{"formula": "Na3PAs2I2", "sg": "Fmm2", "xc": "PET-OMAD-S (machine-learned potential)", "shear modulus (Hill average) [GPa]": 7.15, "Young's modulus (Hill average) [GPa]": 17.54, "Poisson's ratio (Hill average)": 0.227, "longitudinal speed of sound in a polycrystal [km/s]": 2.494, "transverse speed of sound in a polycrystal [km/s]": 1.483, "elastic Debye temperature [K]": 153.7}
{"formula": "CdHg3Te4", "sg": "P-43m", "xc": "DFT-LDA", "shear modulus (Hill average) [GPa]": 13.88, "Young's modulus (Hill average) [GPa]": 38.17, "elastic constant C11 [GPa]": 61.25, "elastic constant C12 [GPa]": 45.51, "elastic constant C44 [GPa]": 20.30, "Poisson's ratio (Hill average)": 0.375}